antipolar o-Hf₀.₅Zr₀.₅O₂ (Pbca) with Te substituted at 6.25% of the cation sites, stress-free, one quasi-random Hf15Zr15Te2O64 cell / r²SCAN (remark: not checked against measurements) / energy relative to the polar o-phase (Pca2_1) -1.5 meV per formula unit
co-substituted antipolar Pbca-HfO₂ with Y at a cation fraction of 6.25% and F at an anion fraction of 3.12%, stress-free, one quasi-random Hf30Y2O62F2 cell / PBEsol (remark: not checked against measurements) / energy relative to the polar o-phase (Pca2_1) -14.1 meV per formula unit
dual cation-doped m-Hf₀.₅Zr₀.₅O₂ (P21/c) with Al on 6.25% and Ga on 6.25% of cation sites and charge-compensating vacancies on 3.12% of O sites, stress-free, one quasi-random Hf14Zr14Al2Ga2O62 cell / PBEsol (remark: not checked against measurements; the polar phase is strongly distorted) / energy relative to the polar o-phase (Pca2_1) -52.9 meV per formula unit
tetragonal Hf₀.₅Zr₀.₅O₂:La,Ta (P42/nmc, 12.5% La and 12.5% Ta relative to all cations), stress-free, one quasi-random Hf12Zr12La4Ta4O64 cell / HSE06 on r²SCAN+rVV10 geometries (remark: the same calculation in r2SCAN+rVV10 missed its lab check; the polar phase is strongly distorted; the tetragonal cell is distorted, and is tetragonal only on average) / energy relative to the polar o-phase (Pca2_1) -20.5 meV per formula unit
monoclinic (P21/c) Hf0.5Zr0.5O2 with Fe on 12.5% of the cation sites and compensating vacancies on 3.12% of the O sites, stress-free, one quasi-random Hf14Zr14Fe4O62 cell / HSE06 on r²SCAN+rVV10 geometries (remark: not checked against measurements) / energy relative to the polar o-phase (Pca2_1) -63.3 meV per formula unit
Sc-Ta co-doped Pbcn HfO₂ (3.12 cat.% Sc, 3.12 cat.% Ta), stress-free, one quasi-random Hf30ScTaO64 cell / LDA (remark: not checked against measurements) / energy relative to the polar o-phase (Pca2_1) 116.6 meV per formula unit
ZrO₂ (Pbcn, SG 60) with tin at 18.8% of cation sites, stress-free, one quasi-random Zr26Sn6O64 cell / HSE06 on r²SCAN+rVV10 geometries (remark: not checked against measurements) / energy relative to the polar o-phase (Pca2_1) -28.5 meV per formula unit
antipolar orthorhombic (Pbca) Hf0.25Zr0.75O2 with uncompensated vacancies on 6.25% of the O sites, stress-free, one quasi-random Zr24Hf8O60 cell / r²SCAN+rVV10 (remark: not checked against measurements) / energy relative to the polar o-phase (Pca2_1) -17.3 meV per formula unit
HfO₂:Ti (9.38 cat%) in the monoclinic P21/c phase, stress-free, one quasi-random Hf29Ti3O64 cell / r²SCAN+rVV10 (remark: not checked against measurements) / energy relative to the polar o-phase (Pca2_1) -49.4 meV per formula unit
ZrO₂ with the monoclinic P21/c structure and dual cation substitution by Gd (12.5%) and Nb (12.5%), stress-free, one quasi-random Zr24Gd4Nb4O64 cell / LDA (remark: not checked against measurements) / energy relative to the polar o-phase (Pca2_1) -17.6 meV per formula unit
tetragonal (P42/nmc) ZrO2 with Y on 6.25% of the cation sites, Ge on 3.12% of the cation sites and compensating vacancies on 1.56% of the O sites, stress-free, one quasi-random Zr29Y2GeO63 cell / r²SCAN+rVV10 (remark: this method missed its lab check) / energy relative to the polar o-phase (Pca2_1) -27.6 meV per formula unit
tetragonal (P42/nmc) ZrO2 with Y on 6.25% of the cation sites and compensating vacancies on 1.56% of the O sites, with the dopants filling adjacent cation planes in turn, normal to the polar phase's c axis, stress-free, Zr30Y2O63 cell / r²SCAN+rVV10 (remark: this method missed its lab check) / energy relative to the polar o-phase (Pca2_1) -2.7 meV per formula unit
Hf₀.₅Zr₀.₅O₂ in the monoclinic P21/c structure, Sn content 6.25% of cation sites, uncompensated oxygen-vacancy content 3.12% of oxygen sites, stress-free, one quasi-random Hf15Zr15Sn2O62 cell / LDA (remark: not checked against measurements) / energy relative to the polar o-phase (Pca2_1) -24.6 meV per formula unit
HfO₂:Sn (25 cat%) in the monoclinic P21/c phase, stress-free, one quasi-random Hf24Sn8O64 cell / HSE06 on r²SCAN+rVV10 geometries (remark: not checked against measurements) / energy relative to the polar o-phase (Pca2_1) -63.9 meV per formula unit
tetragonal (P42/nmc) ZrO2 with La on 6.25% of the cation sites, Ce on 3.12% of the cation sites and compensating vacancies on 1.56% of the O sites, stress-free, one quasi-random Zr29La2CeO63 cell / LDA (remark: the same calculation in r2SCAN+rVV10 missed its lab check) / energy relative to the polar o-phase (Pca2_1) -22.8 meV per formula unit
non-polar orthorhombic (Pbcn) HfO2 with Ba on 9.38% of the cation sites and compensating vacancies on 4.69% of the O sites, stress-free, one quasi-random Hf29Ba3O61 cell / r²SCAN+rVV10 (remark: not checked against measurements; a more distorted form of the stress-free polar phase is lower) / energy relative to the polar o-phase (Pca2_1) -0.1 meV per formula unit
Gd-Nb co-doped Pbcn HfO₂ (3.12 cat.% Gd, 3.12 cat.% Nb), stress-free, one quasi-random Hf30GdNbO64 cell / HSE06 on r²SCAN+rVV10 geometries (remark: not checked against measurements) / energy relative to the polar o-phase (Pca2_1) -6.2 meV per formula unit
t-phase (P42/nmc) Hf₀.₅Zr₀.₅O₂ with Al and Ce dopants on 6.25% and 3.12% of the cation sites and compensating vacancies on 1.56% of the O sublattice, stress-free, one quasi-random Zr15Hf14Al2CeO63 cell / r²SCAN+rVV10 (remark: this method missed its lab check; the tetragonal cell is distorted, and is tetragonal only on average) / energy relative to the polar o-phase (Pca2_1) -16.7 meV per formula unit
dual cation-doped m-ZrO₂ (P21/c) with Al on 6.25% and Y on 6.25% of cation sites and charge-compensating vacancies on 3.12% of O sites, stress-free, one quasi-random Zr28Al2Y2O62 cell / r²SCAN (remark: not checked against measurements; a more distorted form of the stress-free polar phase is lower) / energy relative to the polar o-phase (Pca2_1) -51.1 meV per formula unit
erbium-doped HfO₂, antipolar orthorhombic phase (Pbca), 6.25% of cation sites doped, 1.56% of oxygen sites vacant as compensation, stress-free, one quasi-random Hf30Er2O63 cell / LDA (remark: not checked against measurements) / energy relative to the polar o-phase (Pca2_1) -10.6 meV per formula unit
t-phase (P42/nmc) ZrO₂ with Al and Y dopants on 3.12% and 3.12% of the cation sites and compensating vacancies on 1.56% of the O sublattice, stress-free, one quasi-random Zr30AlYO63 cell / LDA (remark: the same calculation in r2SCAN+rVV10 missed its lab check) / energy relative to the polar o-phase (Pca2_1) -24.1 meV per formula unit
antipolar orthorhombic (Pbca) HfO2 with Mo on 12.5% of the cation sites and compensating vacancies on 6.25% of the cation sites, stress-free, one quasi-random Hf26Mo4O64 cell / LDA (remark: not checked against measurements) / energy relative to the polar o-phase (Pca2_1) -4.8 meV per formula unit
antipolar orthorhombic Hf₀.₅Zr₀.₅O₂ (space group Pbca) with substitutional niobium at 12.5% of cation sites and charge-compensating vacancies at 3.12% of cation sites, stress-free, one quasi-random Zr14Hf13Nb4O64 cell / HSE06 on r²SCAN+rVV10 geometries (remark: not checked against measurements) / energy relative to the polar o-phase (Pca2_1) -4.5 meV per formula unit
antipolar orthorhombic Pbca ZrO₂, stress-free / PBEsol (remark: not checked against measurements) / energy relative to the polar o-phase (Pca2_1) -11.2 meV per formula unit
antipolar orthorhombic (Pbca) HfO2 with Fe on 6.25% of the cation sites and compensating vacancies on 1.56% of the O sites, stress-free, one quasi-random Hf30Fe2O63 cell / HSE06 on r²SCAN+rVV10 geometries (remark: not checked against measurements) / energy relative to the polar o-phase (Pca2_1) -6.4 meV per formula unit
P42/nmc-phase ZrO₂ with 3.12% Ca cation substitution, charge-compensated by vacancies on 1.56% of O sites, plus uncompensated vacancies on another 1.56% of O sites, stress-free, one quasi-random Zr31CaO62 cell / PBEsol (remark: the same calculation in r2SCAN+rVV10 missed its lab check) / energy relative to the polar o-phase (Pca2_1) 10.9 meV per formula unit
tetragonal HfO₂:Al,Ta (P42/nmc, 6.25% Al and 6.25% Ta relative to all cations), stress-free, one quasi-random Hf28Al2Ta2O64 cell / r²SCAN (remark: the same calculation in r2SCAN+rVV10 missed its lab check; the tetragonal cell is distorted, and is tetragonal only on average) / energy relative to the polar o-phase (Pca2_1) 18.8 meV per formula unit
(Sc, Nb):Hf₀.₅Zr₀.₅O₂, antipolar orthorhombic Pbca, Sc/(all cations) = 12.5%, Nb/(all cations) = 12.5%, stress-free, one quasi-random Hf12Zr12Sc4Nb4O64 cell / HSE06 on r²SCAN+rVV10 geometries (remark: not checked against measurements) / energy relative to the polar o-phase (Pca2_1) -8.1 meV per formula unit
Ti-doped tetragonal HfO₂ (P42/nmc) with 6.25% of the cation sites substituted, stress-free, one quasi-random Hf30Ti2O64 cell / HSE06 on r²SCAN+rVV10 geometries (remark: the same calculation in r2SCAN+rVV10 missed its lab check) / energy relative to the polar o-phase (Pca2_1) 51.6 meV per formula unit
Nb-doped monoclinic ZrO₂ (P21/c) with 12.5% of cation sites doped and charge-compensating cation vacancies on 3.12% of cation sites, stress-free, one quasi-random Zr27Nb4O64 cell / LDA (remark: not checked against measurements) / energy relative to the polar o-phase (Pca2_1) -47.1 meV per formula unit
cation–anion co-doped tetragonal Hf₀.₅Zr₀.₅O₂ (P42/nmc) with La on 12.5% of cation sites and F on 6.25% of anion sites, stress-free, one quasi-random Hf14Zr14La4O60F4 cell / HSE06 on r²SCAN+rVV10 geometries (remark: the same calculation in r2SCAN+rVV10 missed its lab check; the tetragonal cell is distorted, and is tetragonal only on average) / energy relative to the polar o-phase (Pca2_1) 13.5 meV per formula unit
t-phase (P42/nmc) ZrO₂ with Gd and Ga dopants on 3.12% and 3.12% of the cation sites and compensating vacancies on 1.56% of the O sublattice, stress-free, one quasi-random Zr30GdGaO63 cell / r²SCAN+rVV10 (remark: this method missed its lab check) / energy relative to the polar o-phase (Pca2_1) -8.8 meV per formula unit